compound  space group  case  functional  remark  result  observed
NaHSe  P21/m, #11  +1.5% shear, axes [001] and [010]  GLLB-SC  -  harmonic mean of the directional hole effective masses 0.897 m₀  -
Y4Ir3Au  P4/mmm, #123  pressure: 1.5 GPa  r2SCAN-L  -  volume 20.6 Å3/atom  -
Cs4AuI2Cl  P-1, #2  -  r2SCAN  doubtful  CBM effective mass 0.71 m₀  -
Ca4V3O10  I4/mmm, #139  -  PBEsol+DMFT  -  largest long-lived d-shell local moment in the paramagnetic state 0.776 μB; highest instantaneous on-site magnetic moment of the d electrons 1.695 μB; QP mass enhancement 2.019  -
Nb4Co4SiGe3  P-43m, #215  -  r2SCAN  doubtful  harmonic mean of the directional hole effective masses 0.564 m₀  -
CoNi4Cu3  Cmmm, #65  -  LDA  -  net spin moment 0.42 μB per atom  -
HfZrV2Se2Te6  Pm  -  r2SCAN+rVV10  doubtful: it includes the strain energy of another functional's geometry  formation enthalpy -0.81 eV atom⁻¹  -
GaAlBi2  Ama2, #40  -  MACE-MPA-0 (machine-learned potential)  -  incompressibility 46 GPa  -
NiO  R-3m, #166  [1-100] axis strained uniaxially by -0.75%  PBEsol+DMFT  -  largest long-lived d-shell local moment in the paramagnetic state 1.877 μB; highest instantaneous on-site magnetic moment of the d electrons 1.908 μB  -
ZrCu2Ni2In  P-4m2, #115  -  r2SCAN  -  crystallographic density D_x 8.911 g/cm³; ⟨d_NN⟩ 2.576 Å; unit cell dimension a 4.918 Å; c-axis length 6.942 Å; mean Zr-site bond distance (CN = 16) 2.914 Å  -
Ag2CuSn2  C2/m, #12  -  r2SCAN  -  electronic density of states near the Fermi level (within about 0.2 eV) 0.305 states/eV per atom  -
Ir2CoRuSi2  P3m1, #156  -  PET-OMat-S (machine-learned potential)  -  incompressibility 230 GPa  -
MnPb2  I4/mcm, #140  -  r2SCAN  not the ground state; doubtful  formation enthalpy 0.06 eV atom⁻¹  -
YCo2Si2  I4/mmm, #139  pressure: 10 GPa  HSE06  -  electronic density of states near the Fermi level (within about 0.2 eV) 0.220 states/eV per atom  -
TaSeS  Pm, #6  -  PET-OMat-S (machine-learned potential)  doubtful: it includes the strain energy of another functional's geometry  formation enthalpy -0.92 eV atom⁻¹  -
L12 Fe3Al  Pm-3m, #221  -  HSE03  -  electronic density of states near the Fermi level (within about 0.2 eV) 0.409 states/eV per atom; spin polarization near the Fermi level -21.90 %; maximum spin magnetic moment on a single atom 2.787 μB  Fe3Al (DO3, Fm-3m): ordered moment 2.16 μB (for Fe, 298 K, Fe_II site (8 Fe neighbours), spin moment, neutron diffraction)
BaCoSeSO8  Cm, #8  spiral order, spins rotating in 120° steps  PBEsol  -  net spin moment 0.00 μB per atom  -
CrV3P4  Pm, #6  +1% (001) biaxial strain  r2SCAN  -  maximum distance from P to its first-shell neighbors 2.847 Å; lattice strain perpendicular to the (001) planes -0.662 %  -
MgZn5O6  C222, #21  +0.8% (010) biaxial strain  vdW-DF-cx  -  harmonic mean of the directional hole effective masses 0.623 m₀  -
AlPGeS  P3m1, #156  -  PET-OMAD-S+D3(BJ) (machine-learned potential)  -  formation enthalpy -0.47 eV atom⁻¹  -
BiInO3  Pnma, #62  -  r2SCAN  -  θ_D^el 360.7 K  -
CB4Cl6O  R3m, #160  pressure: 0.5 GPa  HSE06+BSE  -  binding energy of the lowest zero-momentum exciton 2.296 eV; spectral position of the lowest-energy bright exciton 3.303 eV; index of refraction n at a wavelength of 589 nm accounting for electron-hole attraction 1.859  -
CsRbAgBi  Amm2, #38  -  PET-MAD-S 1.6 (machine-learned potential)  -  incompressibility 15 GPa  -
KVCl6  F-43m, #216  uniaxial [111] strain of +2%, laterally clamped  rSCAN  -  calculated lowest direct band-gap energy E_dir 1.065 eV  -